PET-OMat-S (machine-learned potential) gives a Ta-for-Pu substitution in PuOsB$_2$ (Pnma, orthorhombic) (1 in 8) a substitution energy of 0.61 eV.